Al–Ti co-doped polar o-phase HfO2 (Pca2_1) with Al on 6.25% and Ti on 3.12% of cation sites, compensated by vacancies on 1.56% of O sites, stress-free, one SQS (Hf29Al2TiO63), homogeneous switching, polar layers become spacers and spacers become polar / r2SCAN (remark: the same calculation in r2SCAN+rVV10 missed its lab check; real films switch at far lower fields) / intrinsic coercive field for forward switching, from the steepest slope of the energy path: 10.2 MV/cm / intrinsic coercive field for backward switching, from the steepest slope of the energy path: 6.9 MV/cm
polar Pca2₁ phase of Hf0.5Zr0.5O2 with 6.25 cat.% Ge, Hf15Zr15Ge2O64 SQS (one configuration), (111) film strained biaxially by 0%, collective polarization reversal, anions crossing the cation planes, Pbcm-mediated / r2SCAN (remark: the same calculation in r2SCAN+rVV10 missed its lab check; real films switch at far lower fields) / intrinsic coercive field for forward switching, from the steepest slope of the energy path: 18.9 MV/cm / intrinsic coercive field for backward switching, from the steepest slope of the energy path: 20.4 MV/cm
wurtzite GaN co-doped with Zn on 2.08% of cation sites and O on 2.08% of anion sites, stress-free, one Ga47ZnN47O SQS, homogeneous ferroelectric reversal along the path through the layered-hexagonal nonpolar reference / r2SCAN+rVV10 (remark: this method missed its lab check; real films switch at far lower fields) / intrinsic coercive field for forward switching, from the steepest slope of the energy path: 40.2 MV/cm / intrinsic coercive field for backward switching, from the steepest slope of the energy path: 40.2 MV/cm
polar orthorhombic (Pca21) HfO2 with Y on 6.25% of the cation sites and compensating vacancies on 1.56% of the O sites, with the dopants filling adjacent cation planes in turn, normal to the polar phase's b axis, stress-free, Hf30Y2O63 cell, uniform polarization reversal through the tetragonal structure / r2SCAN+rVV10 (remark: this method missed its lab check; real films switch at far lower fields) / intrinsic coercive field for forward switching, from the steepest slope of the energy path: 16.0 MV/cm / intrinsic coercive field for backward switching, from the steepest slope of the energy path: 13.0 MV/cm
polar orthorhombic Hf0.5Zr0.5O2 (space group Pca2_1) with 6.25% of the cations replaced by La and 3.12% of the anions replaced by F, zero pressure, single Hf15Zr15La2O62F2 SQS realization, uniform (no nucleation or domain walls) switching through the tetragonal phase / LDA (remark: the same calculation in r2SCAN+rVV10 missed its lab check; real films switch at far lower fields) / intrinsic coercive field for forward switching, from the steepest slope of the energy path: 11.3 MV/cm / intrinsic coercive field for backward switching, from the steepest slope of the energy path: 10.0 MV/cm
cation-codoped polar orthorhombic ZrO2 containing In (3.12% of cation sites) and Ta (3.12% of cation sites), zero pressure, single Zr30InTaO64 SQS realization, uniform (no nucleation or domain walls) switching through the tetragonal phase / r2SCAN (remark: the same calculation in r2SCAN+rVV10 missed its lab check; real films switch at far lower fields) / intrinsic coercive field for forward switching, from the steepest slope of the energy path: 9.7 MV/cm / intrinsic coercive field for backward switching, from the steepest slope of the energy path: 10.8 MV/cm
polar orthorhombic (Pca21) HfO2 with La on 6.25% of the cation sites, Y on 6.25% of the cation sites and compensating vacancies on 3.12% of the O sites, stress-free, one quasi-random Hf28La2Y2O62 cell, uniform polarization reversal through the tetragonal structure / PBEsol (remark: the same calculation in r2SCAN+rVV10 missed its lab check; includes an atom's hop to another site; the tetragonal structure is distorted; real films switch at far lower fields) / intrinsic coercive field for forward switching, from the steepest slope of the energy path: 9.2 MV/cm / intrinsic coercive field for backward switching, from the steepest slope of the energy path: 12.8 MV/cm
polar Pca2₁ phase of ZrO2 with 25 cat.% Ce, zero pressure, single Zr24Ce8O64 SQS realization, uniform (no nucleation or domain walls) switching through the tetragonal phase / PBEsol (remark: the same calculation in r2SCAN+rVV10 missed its lab check; the polar phase is strongly distorted; real films switch at far lower fields) / intrinsic coercive field for forward switching, from the steepest slope of the energy path: 4.6 MV/cm / intrinsic coercive field for backward switching, from the steepest slope of the energy path: 5.5 MV/cm
polar orthorhombic (Pca21) HfO2, (111) film at +1% biaxial strain, uniform polarization reversal with the polar and spacer layers swapping roles / r2SCAN+rVV10 (remark: this method missed its lab check; real films switch at far lower fields) / intrinsic coercive field for forward switching, from the steepest slope of the energy path: 16.5 MV/cm / intrinsic coercive field for backward switching, from the steepest slope of the energy path: 16.4 MV/cm
polar orthorhombic (Pca21) HfO2 with Pb on 6.25% of the cation sites and compensating vacancies on 3.12% of the O sites, stress-free, one quasi-random Hf30Pb2O62 cell, uniform polarization reversal with the polar and spacer layers swapping roles / LDA (remark: the same calculation in r2SCAN+rVV10 missed its lab check; real films switch at far lower fields) / intrinsic coercive field for forward switching, from the steepest slope of the energy path: 13.0 MV/cm / intrinsic coercive field for backward switching, from the steepest slope of the energy path: 4.4 MV/cm
polar orthorhombic (space group No. 29) Hf0.5Zr0.5O2 with Sn on 6.25% of cation sites and uncompensated V_O on 3.12% of the O sublattice, zero pressure, single Hf15Zr15Sn2O62 SQS realization, uniform (no nucleation or domain walls) switching through the tetragonal phase / r2SCAN (remark: the same calculation in r2SCAN+rVV10 missed its lab check; the tetragonal structure is distorted; real films switch at far lower fields) / intrinsic coercive field for forward switching, from the steepest slope of the energy path: 10.8 MV/cm / intrinsic coercive field for backward switching, from the steepest slope of the energy path: 3.9 MV/cm
wurtzite AlN with Er on 41.7% of the cation sites, stress-free, one quasi-random Al28Er20N48 cell, uniform polarization reversal through the layered hexagonal structure / LDA (remark: the same calculation in r2SCAN+rVV10 missed its lab check; real films switch at far lower fields) / intrinsic coercive field for forward switching, from the steepest slope of the energy path: 12.7 MV/cm / intrinsic coercive field for backward switching, from the steepest slope of the energy path: 15.3 MV/cm
polar Pca2₁ phase of Hf0.5Zr0.5O2 with 6.25 cat.% Ti, Hf15Zr15Ti2O64 SQS (one configuration), (001) film strained biaxially by -1%, collective polarization reversal, anions crossing the cation planes, Pbcm-mediated / LDA (remark: the same calculation in r2SCAN+rVV10 missed its lab check; real films switch at far lower fields) / intrinsic coercive field for forward switching, from the steepest slope of the energy path: 17.2 MV/cm / intrinsic coercive field for backward switching, from the steepest slope of the energy path: 17.3 MV/cm
polar orthorhombic (Pca21) ZrO2 with Ti on 6.25% of the cation sites, (001) film at +2% biaxial strain, one quasi-random Zr30Ti2O64 cell, uniform polarization reversal with oxygen crossing the cation planes, through Pbcm / r2SCAN+rVV10 (remark: this method missed its lab check; real films switch at far lower fields) / intrinsic coercive field for forward switching, from the steepest slope of the energy path: 13.2 MV/cm / intrinsic coercive field for backward switching, from the steepest slope of the energy path: 13.2 MV/cm
wurtzite AlN with Zn on 25% of the cation sites and Si on 25% of the cation sites, stress-free, one quasi-random Al24Zn12Si12N48 cell, uniform polarization reversal through the layered hexagonal structure / r2SCAN+rVV10 (remark: this method missed its lab check; real films switch at far lower fields) / intrinsic coercive field for forward switching, from the steepest slope of the energy path: 46.0 MV/cm / intrinsic coercive field for backward switching, from the steepest slope of the energy path: 44.2 MV/cm
Y-substituted wurtzite GaN (33.3% cation-site substitution), (0001) thin film, in-plane biaxial strain -3%, one Ga32Y16N48 quasirandom supercell, homogeneous ferroelectric switching along the path through the planar h-BN-like configuration / r2SCAN+rVV10 (remark: this method missed its lab check; real films switch at far lower fields) / intrinsic coercive field for forward switching, from the steepest slope of the energy path: 39.8 MV/cm / intrinsic coercive field for backward switching, from the steepest slope of the energy path: 40.6 MV/cm